Compound, Space group, Case, Functional, Remark, Result
PdAl2, No. 225, "Co_Pd center, 1 in 8", DFT (PBEsol), doubtful, energy of substitution 0.94 eV
VWFe2, P4/mmm, "(110) surface, 3.9 Å film", DFT (PBEsol), doubtful, DOS within ~0.2 eV of E_F 1.095 states/eV per atom; spin polarisation in the vicinity of the Fermi level -19.67 %; highest spin magnetic moment among all atomic sites 1.007 Bohr magnetons
KNaLi4Ag2I8, No. 8, -, PET-MAD-S 1.6 (machine-learned potential), -, bulk modulus B 14 GPa
HfNiGe (11-20) surface, No. 186, 8.1 Å film, DFT (PBEsol), -, work function Φ 4.38 eV
Mo3S5Te, No. 8, "2D form, 1 layer", MACE-MPA-0+D3(BJ) (machine-learned potential), -, formation energy from the elements -0.75 eV per atom
NiV2S4 (001) surface, No. 12, 5.2 Å film, DFT (PBEsol), -, average nearest-neighbor distance ⟨d_NN⟩ 2.148 Å; film thickness (nucleus to nucleus) 4.620 Å; shortest interatomic distance d_min 2.084 Å
CaYSc2Se4, No. 10, "neutral Y_Ca center, 32-atom cell", DFT-LDA, -, DOS within ~0.4 eV of E_F 0.533 states/eV per atom
TaMo2ReSe8, No. 25, "Nb_Mo center (site 2 of 2), 1 in 4", hybrid DFT (HSE06), -, total spin moment m_s of the cell 1.131 Bohr magnetons; highest spin magnetic moment among all atomic sites 0.239 Bohr magnetons
Sr3Ta4O12, No. 204, "neutral V_Ta center, 38-atom cell, from the pure elements", DFT-LDA, doubtful: it includes the strain energy of another functional's geometry, formation energy E_f 7.48 eV
NbW2MoS8, P1, -, DFT (PBEsol), -, DOS within ~0.4 eV of E_F 0.281 states/eV per atom
MoSi2-type Ti2Pd, -, "Ag_Pd center, 1 in 9", hybrid DFT (HSE06), -, DOS within ~0.4 eV of E_F 0.513 states/eV per atom
Ti2Ni, No. 227, -, rev-vdW-DF2, -, DOS within ~0.4 eV of E_F 1.514 states/eV per atom
ZnV2O4, No. 141, "Ga_V center, 1 in 8", hybrid DFT (HSE06), -, DOS within ~0.4 eV of E_F 0.000 states/eV per atom; total spin moment m_s of the cell 2 Bohr magnetons; highest spin magnetic moment among all atomic sites 1.624 Bohr magnetons
K2PdTe2 (100) surface, No. 71, 8.0 Å film, TASK, -, theoretical VBM–CBM gap 0.00 eV
Co3Si, I4/mcm, "(101) surface, 4.0 Å film", SevenNet-0 (machine-learned potential), doubtful, γ_surf 1.75 J/m^2
Ti3CoPd2, No. 123, -, hybrid DFT (HSE06), -, theoretical VBM–CBM gap 0.00 eV